Q: What does DFT (r2SCAN) give for an O atom (bonded to 3 In and 1 Ga; to 2 In and 1 Ga without the defect; 2.53 Å from the defect) at an O vacancy holding one H (charge -1; as H on metal; the missing O was bonded to 1 In, 1 Ga and 2 Zn; nearest metals Zn at 1.7 Å, Zn at 1.8 Å, Ga at 1.8 Å, In at 2.6 Å and Zn at 3.3 Å) in amorphous InGaZnO₄ quenched at 270 K/ps (remark: such values missed their lab check; a learned potential made the glass; it may ionize in a larger cell; metals trap two of the electrons, and in HSE06 such forms are almost never as stable as charge +1)?
A: The quadrupole coupling C_Q of ¹⁷O is 3.79 MHz and the field-gradient asymmetry η is 0.49.